crystal & case & theory & remark & Rh 3d5/2 BE (vs. E$_F$, one-point calibration to experiment) [eV] & XPS chemical shift of Rh 3d5/2 from the substrate component [eV] \\
\hline
uncovered (111) face of rhodium & surface Rh atom (bonded to 9 Rh, and to Cl of the adsorbate; level with the adsorbate-free surface's top heavy atom; one of 6 alike) beside the adsorbed product of the step MoO2Cl* → MoO2* + Cl* (earlier: MoO2Cl2 dissociates at its bond to Cl), at a coverage of 1.01/nm² & RPBE ΔSCF on r2SCAN+rVV10 geometries & its lab check passed, but had no case like this; the product may have lower forms & 306.90 & -0.32 \\